Computed values

Formula  Symmetry  Case  Method  Remark  Result
Al2Pt  #225  O trapped at a vacancy of Al, O next to 3 Al, one Pt atom moved from its own site to a site of Al  RPBE on rescaled r2SCAN geometries  not checked against measurements; the lowest interstitial has a host atom off its site, which may take a high barrier to reach; in the undisturbed crystal it would dissolve less, bind to vacancies more strongly and perhaps move faster  binding energy of interstitial oxygen to the vacancy excluding ZPE (positive for attraction) 0.32 eV; zero-point-corrected vacancy binding energy E_bind of interstitial O (ZPE from r2SCAN, positive when binding is favorable) 0.32 eV
amorphous Ga-Zn oxide (Ga:Zn = 1:5)  -  O atom (bonded to 1 Ga and 2 Zn; 2.75 Å from the defect) at interstitial H (charge -1; as a hydroxyl; nearest metals Zn at 2.4 Å, Ga at 2.4 Å, Zn at 2.5 Å, Zn at 2.7 Å and Zn at 2.7 Å)  LAK on r2SCAN geometries  such values missed their lab check; a learned potential made the glass; metals trap two of the electrons, and in HSE06 such forms are almost never as stable as charge +1; includes a lasting rearrangement of the glass; the sign means little, as η is near 1  NQCC C_Q for ¹⁷O -4.93 MHz
ZnTe (F-43m) with Br on 3.12% of the Te sites (5.6×10²⁰ cm⁻³)  -  periodic array of neutral dopants, at the undoped r2SCAN+rVV10 lattice, no spin-orbit coupling  LAK on r2SCAN geometries  not checked against measurements  electron Fermi energy (EF − Ec) from the unperturbed host band structure at the same carrier concentration 0.483 eV; g(EF) of the undoped host in the rigid-band model at equal electron concentration 4.2e+21 per eV per cm³
melt-quenched amorphous InGaZnO4 (quench rate 3 K/ps)  -  Ga atom (bonded to 4 O at 1.82 to 1.88 Å) (the higher in coupling of 2 such), defect-free, quenched sample 6  HSE06 on r2SCAN geometries  such values missed their lab check; a learned potential made the glass  ⁷¹Ga quadrupolar coupling constant C_Q 22.9 MHz
reaction Ni(Me-amd)2* → Ni(Me-amd)* + Me-amd* on Ni(111)  -  Me-amd: N,N'-dimethylacetamidinate  r2SCAN+rVV10//rev-vdW-DF2  this method puts whole depositions too far uphill  ΔEr (each adsorbed species calculated separately) 0.03 eV
vacancy on a W site near the hexagonal BN/monolayer WSe2 interface  -  3.2 Å into the monolayer WSe2 from interface 2, at a site bonded to 6 Se, Fermi level at the VBM of monolayer WSe2, against bcc W  HSE06+D3(BJ)  one site in one model; includes a wider rearrangement of the stack; not converged with the cell's size; a hybrid's energy for a metal is a doubtful reference; not checked against measurements  formation energy (q = +1) 6.22 eV; formation energy (q = 0) 6.21 eV
near-interfacial V_O defect with one S atom added, a-HfO2 on a-In2O3  -  0.6 Å into the amorphous In2O3 from interface 1  TASK  one site in one model; the glass itself may hold the carrier; the passivant doesn't stay bonded at the defect; includes a wider rearrangement of the stack; the same calculation in HSE06 missed its lab check  thermodynamic charge-state transition energy (+6/0) measured from the valence band top of amorphous In2O3 1.06 eV
Ru  P63/mmc  in shear on (11-22) along [-1-123], other stresses relaxed  DFT (r2SCAN)  past the first instability in r2SCAN  shear-induced dilatation at 10.5% shear strain 0.5 %; shear-induced dilatation at 12.2% shear strain 0.8 %; shear-induced dilatation at 14% shear strain 1.0 %; shear-induced dilatation at 15.1% shear strain 1.2 %; shear-induced dilatation at 16.3% shear strain 1.4 %; shear-induced dilatation at 17.5% shear strain 1.6 %
amorphous gallium zinc oxide with an atomic Ga:Zn ratio of 2:1  -  Ga atom (neighbours O at 1.83, 1.83, 1.83 and 1.89 Å; nearest metal Zn at 2.73 Å; 3.57 Å from the defect) at interstitial H (charge +1; as a hydroxyl; nearest metals Ga at 2.2 Å, Ga at 2.4 Å, Ga at 2.6 Å, Ga at 3.1 Å and Zn at 3.3 Å)  LAK on r2SCAN geometries  such values missed their lab check; a learned potential made the glass  ⁷¹Ga quadrupolar coupling constant C_Q 21.1 MHz; quadrupolar asymmetry 0.57
alpha-cristobalite SiO2 (101) surface carrying 4.9 × 10¹⁴ single silanols/cm²  -  band of the C-H stretch of CH bonded to two C and O (one mode per cell) at the reacting site after the step O-SiMe3* + AlMe2(OiPr) → O-AlMe(OiPr)* + SiMe4 (earlier: SiMe3(NMe2) binds at O-H and loses NMe2 as HNMe2), 1.6 nm² cell  r2SCAN+rVV10  the product may have lower forms  average length of the bonds undergoing the stretching vibration 1.102 Å; Cartesian interatomic force constant along the bond 27.1 eV/Å²
4H-SiC  -  complex of a magnesium-on-silicon substitution and a silicon-on-carbon antisite, 4H polytype, charge 0, on the Si site with 4 C at 1.88 to 1.89 Å and the C site with 4 Si at 1.89 Å, atom: Si with 3 Si at 2.20 Å and 1 Mg at 2.44 Å, part of the defect  r2SCAN ΔSCF  such values missed their lab check; the frozen core may make Si's shifts 10 to 20% too large  initial-state contribution to the Si 2p core-level shift relative to the average over Si sites in the perfect crystal -1.00 eV
amorphous In-Zn oxide (In:Zn = 2:1)  -  In atom (bonded to 5 O at 2.09 to 2.24 Å), defect-free, quenched sample 5  HSE06 on r2SCAN geometries  such values missed their lab check, which had only other elements; a learned potential made the glass  quadrupole coupling constant C_Q of ¹¹⁵In 198 MHz
SiH3CH3 adsorbed on Si-terminated CoSi2(111) precovered with 0.7 iPr-dad per nm²  -  1.49 nm² cell, iPr-dad: 1,4-diisopropyl-1,4-diazabutadiene  optB88-vdW//rev-vdW-DF2  the same calculation in rev-vdW-DF2 missed its lab check on clean surfaces; the clean surface's cell may differ in width  change in E_ads with respect to the pristine surface (positive = less strongly bound) -0.12 eV
Ni3Si  #221  added Si atom, having taken the site of one Ni, which it pushed off  PBEsol + dilute-defect thermodynamics  not checked against measurements; may not be converged with the cell's size  low-T effective defect formation energy, E_f^eff, for the on-stoichiometry crystal 4.52 eV
boundary diffusion of S in fcc Ag along the Σ11 (113)[1-10] symmetric tilt boundary  -  -  RPBE  the same calculation in r2SCAN missed its lab check  energy of S in the substitutional position above its ground-state configuration there 0.00 eV; relative stability of the S_Ag–V_Ag pair (energy above the most stable S state there) 0.32 eV; excess energy of interstitial or interstitialcy S over the most favorable S state there 0.37 eV
ordered Mg0.75Cd0.25Te  #215  zinc-on-magnesium substitution, an ordered alloy  DD-RSH-CAM  spin-orbit coupling matters here, and is left out; a charge may not be stable  E(2+/0) - E_VBM 0.12 eV; E_CBM - E(2+/0) 3.23 eV
hydroxylated m-HfO2(-111) termination (per nm²: 2.3 terminal OH, 2.3 μ-OH, 2.3 H2O)  -  C atom (in C2H7N, which has no bond to the surface; bonded to 3 H and N; one of 2 alike) of reacted Hf(NMe2)4 (split into C6H19HfN3 (with H from the slab, on Hf and O) and C2H7N (with H from the slab, with no bond to the surface)), coverage 0.76 per nm²  r2SCAN on r2SCAN+rVV10 geometries  other products may be lower  Bader charge on C in the ground state 0.38 e; atoms-in-molecules (AIM) charge on C with the core vacancy present and its charge counted -0.74 e; Bader electrons gained by the adsorbate upon core-hole creation (overestimates the charge transfer) 0.12; initial-state ΔBE(C 1s) range across like atoms (max − min) 0.09 eV
non-crystalline GeSe  -  reaction Ge-Se + HCl → Ge-Cl + H-Se of one molecule with one Ge-Se bond, at one 2.4 Å bond picked as typical, with the attacked Ge bonded to 2 Se and 2 Ge, and the leaving Se to 2 Ge at an angle of 96° to the bond  r2SCAN+rVV10  barely checked against measurements; a learned potential made the glass; other bonds change too; probably about 0.2 eV too low, to judge by coupled cluster on molecules; the highest of 2 saddles; the attacked bond doesn't fully break  E(TS) − E(free molecule) − E(empty glass) 1.21 eV; E_act with respect to the molecule's most favorable state next to the bond 1.16 eV
gas-phase dissociative electron attachment e⁻ + Hf(OMe)4(OMe2) → Hf(OMe)3(OMe2)⁻ (as loosely held pieces) + OCH3  -  -  B2GP-PLYP-D3(BJ)//ωB97X-D3(BJ)  not checked against measurements  thermochemical threshold at 0 K 5.11 eV
ZnO (space group P63mc) doped with 1.2×10²¹ cm⁻³ Bi (2.78% of the Zn sublattice)  -  periodic array of neutral dopants, at the undoped r2SCAN lattice, no spin-orbit coupling  LAK on r2SCAN geometries  the same calculation in HSE06 missed its lab check  Fermi level position with respect to the valence band edge (EF − Ev) 2.704 eV; upward shift of the absorption onset energy 1.377 eV; electron Drude effective mass 0.518 m0; Drude plasma frequency 1.77 eV
SiBr2CH3 adsorbed on Sc/Si-terminated ScSi(010) (axes c < a < b)  -  -  rev-vdW-DF2  this method missed its lab check; some starts fell apart, so it may be short-lived  E_f (vs. CH4(g), SiH4(g), HBr(g), H2(g)) -3.25 eV
the reaction N2H4* → 2 NH2* on Rh(211) precovered with 9.4 NH per nm²  -  1.07 nm² cell  optB88-vdW//rev-vdW-DF2  the same calculation in rev-vdW-DF2 missed its lab check on clean surfaces' barriers; the barrier may be too high, as the path starts above the reactants' lowest state; the layer rearranges into a higher form than its reference, and a lower one may exist  activation energy (Ea) relative to the adsorbed reactant state 0.89 eV; reverse barrier referenced to the products adsorbed separately 2.25 eV; ETS(covered) − ETS(clean), both relative to the gas phase 1.56 eV
SnS-structured monolayer SnSe  -  at -2% strain along the armchair axis with the other axis held, in a form that is relaxed from a start with the two planes slid opposite ways, and the metals close together between the chalcogens, on the polar form's lattice  DFT (r2SCAN)  not checked against measurements  relative energy (polar phase set to zero) 212.28 meV per 4-atom cell
β-Ga2O3  C2/m  K on Ga's site, octahedral Ga site, charge -2, no free-carrier scattering, 1e20 defects/cm³, averaged over directions  HSE06 (partly with r2SCAN force constants) + T-matrix and Boltzmann transport  the same calculation in r2SCAN missed its lab check on dopants that give free carriers; the defect's scattering is probably a little low  κph at T = 200 K 19.8 W/m·K; κph at T = 400 K 9.96 W/m·K; κph at T = 600 K 6.82 W/m·K
bare Ta(110) slab  -  Si atom (in SiH; bonded to H, and to 4 Ta of the surface) of reacted SiH2Cl2 (split into SiH (on Ta), H (on Ta) and 2 × Cl (on Ta)), coverage 0.81 per nm²  RPBE ΔSCF on r2SCAN+rVV10 geometries  its lab check passed, but had no case like this; other products may be lower  binding energy of the Si 2p3/2 photoemission line (zero at the Fermi level, calibrated using one measured line) 98.27 eV
ZrC  #225  manganese-on-carbon substitution  optB86b-vdW on r2SCAN geometries  not checked against measurements  defect formation energy of dissolved Mn, carbon chemical potential from diamond, Mn from its bulk 5.88 eV
the transition state in the aqueous oxidation of the Ge-H bond of GeH2(GeH3)-H (a cluster model of germanium) by H2O2 with F⁻  -  3 further explicit waters, etchant at 1 mol/L, its parts already together, one-step oxidation; at this point: Ge-O forms, H-O forms, Ge-H breaks, O-O breaks and H transfer  B3LYP-D4/C-PCM  -  length of the Ge–H bond to the leaving group 1.670 Å; imaginary frequency magnitude 850 cm^-1; incipient Ge–O bond length 2.935 Å; ∠(forming bond, bond to LG) 8 °
SiHMe3 adsorbed on bare rutile TiO2(110)  -  coverage 0.87 per nm², intact  ωB97M-V//r2SCAN+rVV10  not checked against measurements; depends on the slab's thickness; at best metastable, as a reacted form is lower in r2SCAN+rVV10  adsorbate binding energy Eb (more negative = stronger binding) -0.98 eV
(0001) face of β-Si3N4 bearing 6.0 NH2 and 6.0 NH per 100 Å²  -  reaction Ta-N-H* + Si2Cl6 → Ta-N-Si(SiCl3)Cl2* + HCl (next cycle's ligand exchange; following N-H* + TaCl5 → N-TaCl4* + HCl and then N-TaCl4* + NH3 → N-TaCl3(NH2)* + HCl and then N-TaCl3(NH2)* + NH3 → N-TaCl2(NH2)2* + HCl and then N-TaCl2(NH2)2* + NH3 → N-TaCl(NH2)3* + HCl and then N-TaCl(NH2)3* + NH3 → N-Ta(NH2)4* + HCl; the grafted Ta is bonded to one NH of the surface; SiCl3 = trichlorosilyl), 1.50 nm² cell  r2SCAN+rVV10  this method missed its lab check on barriers; a higher saddle may lie on the way  intrinsic activation energy (adsorbed state to transition state) 1.12 eV; transition-state energy relative to the separated reactants -0.46 eV
amorphous Ga-Zn oxide (Ga:Zn = 5:1)  -  O atom (bonded to 2 Ga and 1 Zn; 2.85 Å from the defect) at an O vacancy (charge 0; the missing O was bonded to 3 Ga; nearest metals Ga at 1.5 Å, Ga at 1.5 Å, Ga at 2.0 Å, Ga at 3.2 Å and Zn at 3.3 Å)  HSE06 on r2SCAN geometries  such values missed their lab check; a learned potential made the glass  NQCC C_Q for ¹⁷O 5.64 MHz
amorphous phase of In-Ga-Zn-O with 1:4:1 cation stoichiometry  -  O atom (neighbours Ga at 1.81 Å (which has 4 O), Zn at 1.88 Å (4 O), Zn at 2.05 Å (4 O); 2.63 Å from the defect) at an O vacancy (charge +2; the missing O was bonded to 2 In and 1 Ga; nearest metals In at 2.3 Å, Ga at 2.7 Å, In at 2.8 Å, Ga at 3.1 Å and Ga at 3.3 Å)  LAK with a full core hole on r2SCAN geometries  such values missed their lab check; a learned potential made the glass  E_onset(with defect) − E_onset(without defect) for the same atom's O K-edge absorption -0.45 eV; shift in the center of gravity of the O K-edge absorption relative to the same atom without the defect 0.08 eV
the gas-phase reaction Ir(C5Me5)(chd) → Ir(chd) + C5Me5  -  chd: 1,3-cyclohexadiene  a collision-limit estimate on PBE0-D3(BJ)  not checked against measurements  log10 k∞ (s⁻¹), upper bound, 200 °C -35.6; log10 k∞ (s⁻¹), upper bound, 300 °C -25.7; log10 k∞ (s⁻¹), upper bound, 400 °C -18.8